First-principles data

| formula | space group | functional | result |
|---|---|---|---|
| CsGeSiH | P3m1 | r2SCAN with independent particles and r2SCAN's gap, at long wavelengths | long-wave birefringence by independent particles 0.438; long-wave refractive index by independent particles 2.95 |
| MoMgBa$_2$O$_6$ | Fm-3m | r2SCAN+rVV10 with independent particles and HSE06's gap, at long wavelengths | long-wave birefringence by independent particles 0.000; long-wave refractive index by independent particles 2.20 |
| cubic antiperovskite Na$_3$HTe | - | r2SCAN with independent particles and r2SCAN's gap, at long wavelengths | long-wave birefringence by independent particles 0.000; long-wave refractive index by independent particles 2.12 |
| La$_2$CaGeCl$_4$ | P-3m1 | r2SCAN+rVV10 with independent particles and G0W0's gap, at long wavelengths | long-wave birefringence by independent particles 0.647; long-wave refractive index by independent particles 2.85 |
| PdCs$_2$I$_4$ | P4/mmm | r2SCAN+rVV10 with independent particles and HSE06's gap, at long wavelengths | long-wave birefringence by independent particles 0.287; long-wave refractive index by independent particles 1.92 |
| Rb2Hg3Sn2F12 | C2/m | r2SCAN+rVV10 with independent particles and HSE06's gap, at long wavelengths | long-wave birefringence by independent particles 0.386; long-wave refractive index by independent particles 1.80 |
| Si3Cl4F4 | P1 | r2SCAN+rVV10 with independent particles and HSE06's gap, at long wavelengths | long-wave birefringence by independent particles 0.104; long-wave refractive index by independent particles 1.69 |
| RbInClF3 | Cmcm | r2SCAN with independent particles and HSE06's gap, at long wavelengths | long-wave birefringence by independent particles 0.091; long-wave refractive index by independent particles 1.52 |
| NaSbO2 | C2/c | r2SCAN+rVV10 with independent particles and HSE06's gap, at long wavelengths | long-wave birefringence by independent particles 0.193; long-wave refractive index by independent particles 2.08 |
| Hg3SnF6 | Pa-3 | r2SCAN with independent particles and HSE06's gap, at long wavelengths | long-wave birefringence by independent particles 0.000 |
| Rb$_6$Te$_2$O$_3$F$_2$ | Cm | r2SCAN with independent particles and HSE06's gap, at long wavelengths | long-wave birefringence by independent particles 0.043; long-wave refractive index by independent particles 1.78 |
| PdBaS$_2$ | Cmcm | r2SCAN+rVV10 with independent particles and HSE06's gap, at long wavelengths | long-wave birefringence by independent particles 0.413; long-wave refractive index by independent particles 2.62 |
| CdCuRbI$_6$ | P2 | r2SCAN+rVV10 with independent particles and HSE06's gap, at long wavelengths | long-wave birefringence by independent particles 1.423; long-wave refractive index by independent particles 2.50 |
| NaCuS | Pnma | r2SCAN+rVV10 with independent particles and HSE06's gap, at long wavelengths | long-wave birefringence by independent particles 0.116; long-wave refractive index by independent particles 2.45 |
| Ti$_2$Ga$_5$CuO$_{12}$ | Pbam | r2SCAN with independent particles and HSE06's gap, at long wavelengths | long-wave birefringence by independent particles 0.104; long-wave refractive index by independent particles 2.06 |
| TiHg$_3$GeF$_{10}$ | P2$_1$ | r2SCAN with independent particles and HSE06's gap, at long wavelengths | long-wave birefringence by independent particles 0.353; long-wave refractive index by independent particles 1.85 |